Computed values

ScInAlN$_{3}$ (P3m1), +0.75% uniaxial strain along [11-20] by r2SCAN -> volume per atom 10.8 A^3/atom
Co3PdB2 (Fmm2), spins ferromagnetic by PBEsol -> volume per atom 9.2 A^3/atom
BaMnS3 (P63/mmc), spins ferromagnetic by PBE -> lattice constant a 6.733 Å, lattice parameter c 5.717 Å, crystal density 4.267 g cm⁻³, mean nearest-neighbor separation 2.551 Å
Sn3GeSi2N8 (Pm), +1.6% biaxial strain in the (010) plane by PBE -> volume per atom 14.4 A^3/atom
Ti2CS2 (I4/mmm), +3.38% shear strain between [110] and [001] by r2SCAN -> average DOS within approximately ±0.2 eV of the Fermi level 0.239 states/eV per atom
KLi$_{2}$Mn$_{6}$O$_{12}$ (P$\bar{3}$) by PBE+U -> volume per atom 10.5 A^3/atom
HfWTi$_{2}$O$_{8}$ (Cmmm), -3% uniaxial strain along [100] by PBEsol -> net magnetic moment μ 0.11 μB/atom
CoFe (R$\bar{3}$m), on the lattice of PtFe by PBEsol -> mean nearest-neighbor separation 2.660 Å, average distance from the Co site to its 12 nearest neighbors 2.674 Å
BiSbTe3 (R3m) by PBE+D3(BJ) -> lattice constant a 4.330 Å, lattice parameter c 30.04 Å, crystal density 7.287 g cm⁻³, mean nearest-neighbor separation 3.063 Å
La2Y2Sc2O9 (P3m1) by HSEsol -> calculated smallest valence-to-conduction band gap at the same k-point 4.582 eV
Ti$_{3}$Cr$_{3}$S (Cm), +0.8% biaxial strain in the (010) plane by vdW-DF-cx -> average DOS within approximately ±0.2 eV of the Fermi level 0.727 states/eV per atom
Tl$_{2}$Ga$_{2}$SbBi$_{3}$ (Pm), -3.6% biaxial strain in the (001) plane, other dimensions held by PET-OMat-S (machine-learned potential) -> E(ε) − E(0) 15.35 meV atom⁻¹, average in-plane normal stress (+ tensile, − compressive) -2.427 GPa